Calculated properties

Calculations on Bi<sub>3</sub>SSbTe<sub>5</sub> [No. 8] with rVV10 yield an a of 7.623 angstrom, a length of lattice vector b of 4.406 angstrom and a c-axis lattice parameter of 20.36 angstrom.

Calculations on Pt<sub>Ni</sub> in Al<sub>5</sub>Fe<sub>4</sub>Ni [No. 123] (1 in 4) with PBEsol (remark: doubtful) yield a total magnetic moment per cell of 9.196 μ_B.

With MACE-MPA-0 (machine-learned potential), we obtain for CdMgO<sub>4</sub>Zn<sub>2</sub> [No. 119] an atomic volume of 11.0 Å^3/atom.

With HSE06, we obtain for Au<sub>3</sub>CaSn<sub>3</sub> (110) [No. 11] (8.0 Å film) a work function φ of 3.97 eV.

With HISS, we obtain for O<sub>4</sub>WZn<sub>2</sub> (001) [No. 15] (10.8 Å film) (remark: doubtful: the cells may differ in a second way, such as a distortion that only some of them made, so their differences needn't come from the stated change) an IP of 5.58 eV.

Calculations on Al<sub>4</sub>Ga<sub>2</sub>La (100) [No. 65] (8.5 Å film) with PET-OMAD-S (machine-learned potential) yield a surface energy per unit area of 0.78 J m⁻².

When O2Ti (P42/mnm) is measured, the band gap is 3.1 eV (rutile, nominal reported gap). With HSE06, we obtain for rutile O<sub>2</sub>Ti [No. 136] a calculated maximum bandgap in the neighbourhood of the Fermi energy of 3.374 eV and a calculated E<sub>LUMO</sub> − E<sub>HOMO</sub> of 3.374 eV.

With HSE06, we obtain for AlNTi<sub>3</sub> [No. 63] a bulk modulus of 162 GPa.

As measured, CSi (P63mc) has a band gap of 3.26 eV (4H, 300 K). Calculations on 4H-CSi [No. 186] with rSCAN yield a calculated maximum bandgap in the neighbourhood of the Fermi energy of 2.631 eV and a calculated E<sub>LUMO</sub> − E<sub>HOMO</sub> of 2.631 eV.

With HISS, we obtain for Cl<sub>4</sub>HgTi<sub>2</sub> [No. 2] (remark: doubtful) a calculated maximum bandgap in the neighbourhood of the Fermi energy of 0.547 eV and a calculated E<sub>LUMO</sub> − E<sub>HOMO</sub> of 0.547 eV.

With r2SCAN, we obtain for a neutral Zn vacancy in SnZnGe2O6 [R3] (40-atom cell) a density of states N(E) averaged over approximately E<sub>F</sub> ± 0.4 eV of 0.091 states/eV per atom.

With LDA, we obtain for Ta<sub>Sn</sub> in stannite CdCu<sub>2</sub>Se<sub>4</sub>Sn [No. 121] (1 in 4) (remark: doubtful: it includes the strain energy of another functional's geometry) an energy of substitution of 0.42 eV.

With PET-MAD-S 1.6 (machine-learned potential), we obtain for Ag<sub>3</sub>Bi<sub>2</sub>Sc [No. 12] an atomic volume of 22.6 Å^3/atom.

Calculations on Cl<sub>S</sub> (site 5 of 6) in S<sub>6</sub>TeZn<sub>7</sub> [No. 1] (1 in 12) with HSE06 yield an energy of substitution of 2.01 eV.

With LDA, we obtain for W<sub>Ca</sub> in alpha-CaF<sub>2</sub> (1 in 8) (remark: doubtful: it includes the strain energy of another functional's geometry) an energy of substitution of 12.06 eV.

Calculations on Ag substituting for Mg in Mg2PN3 [Cmc21] (1 in 16) with r2SCAN yield a total magnetic moment per cell of 1 μ_B and a largest local spin magnetic moment μ<sub>spin</sub> of 0.248 μ_B.

With HSEsol, we obtain for the (010) surface of NaPSe3 [C2/m] (7.7 Å film) a calculated direct gap E<sub>g</sub>,dir of 2.214 eV.

Calculations on the (010) surface of VCoGe [Pnma] (7.3 Å film) with HSE06 (remark: doubtful: it includes the strain energy of another functional's geometry) yield a surface energy per unit area of 2.48 J m⁻².

Calculations on Sb<sub>3</sub>SnTe<sub>6</sub> [No. 8] with HSE06+D3(BJ) yield a calculated band gap of 0.00 eV.

With r2SCAN, we obtain for Pb<sub>Al</sub> (site 3 of 4) in AlGaP<sub>2</sub> [No. 156] (1 in 16) an energy of substitution of 2.88 eV.

With r2SCAN, we obtain for neutral V<sub>In</sub> in AgCl<sub>6</sub>Fr<sub>2</sub>In [No. 225] (40-atom cell) (remark: doubtful: the moment doesn't fit the electron count, so bands are partly filled on this k-mesh) a calculated maximum bandgap in the neighbourhood of the Fermi energy of 1.988 eV and a calculated E<sub>LUMO</sub> − E<sub>HOMO</sub> of 0.000 eV.

Calculations on neutral N<sub>i</sub> in In<sub>2</sub>MgRh [No. 63] (24-atom cell) with r2SCAN yield a density of states N(E) averaged over approximately E<sub>F</sub> ± 0.4 eV of 0.351 states/eV per atom.

With MACE-MPA-0 (machine-learned potential), we obtain for AuNb<sub>8</sub> [No. 139] a ΔE<sub>f</sub> of -0.04 eV/atom.

Calculations on the (001) surface of CrBr2 [P42/mnm] (7.5 Å film) with r2SCAN yield an IP of 5.62 eV.

Calculations on In<sub>Al</sub> in AlLaZn [No. 129] (1 in 8) with HSE06 yield an energy of substitution of 0.06 eV.

With r2SCAN+rVV10, we obtain for a 2D sheet of Ge<sub>2</sub>SSb<sub>4</sub>Te<sub>7</sub> [No. 6] (2 layers) a mean nearest-neighbour distance of 2.879 angstrom, a thickness excluding van der Waals radii of 25.16 angstrom and an average interlayer spacing of 14.02 angstrom.

With PBEsol, we obtain for the (110) surface of Zr5Mo [P4/mmm] (7.0 Å film) a calculated band gap of 0.00 eV.

Calculations on Si substituting for Ge in Rb2CdGe [Cmcm] (1 in 8) with PBEsol yield an energy of substitution of 0.46 eV.

Calculations on Si<sub>Ge</sub> in GeH<sub>2</sub>S [No. 8] (1 in 9) with rVV10 yield a calculated maximum bandgap in the neighbourhood of the Fermi energy of 1.881 eV and a calculated E<sub>LUMO</sub> − E<sub>HOMO</sub> of 1.881 eV.

With r2SCAN, we obtain for Pt<sub>Cr</sub> in CrIr<sub>3</sub> [No. 221] (25% Pt) a density of states N(E) averaged over approximately E<sub>F</sub> ± 0.4 eV of 0.795 states/eV per atom, a spin polarisation in the vicinity of the Fermi level of 16.81 %, a total magnetic moment per cell of 3.716 μ_B and a largest local spin magnetic moment μ<sub>spin</sub> of 2.451 μ_B.

Calculations on Te<sub>As</sub> in AsGa<sub>6</sub>N<sub>2</sub>P<sub>3</sub> [No. 156] (1 in 4) with r2SCAN+rVV10 (remark: doubtful) yield an energy of substitution of 1.28 eV.

Calculations on PdSe<sub>2</sub>Zr<sub>6</sub> [No. 189] with HSE06 yield a calculated band gap of 0.00 eV.